DFT results

Within PBEsol+SOC, Ga2BSbAs2 (P3m1) is found to have a hole conductivity effective mass (directional harmonic mean) of 0.109 m₀. Within PET-MAD-S 1.6 (machine-learned potential), MoSn2 (P6222) is found to have a cell volume per atom of 19.4 Å3/atom. In experiments on Al2O3 (sapphire, R-3c), the band gap is 9.0 eV. kappa-Al2O3 was studied in r2SCAN, where its calculated lowest direct bandgap equals 6.009 eV. Within r2SCAN+rVV10, zincblende PbS is found to have a relative energy (rocksalt phase = 0) of 303.7 meV/atom.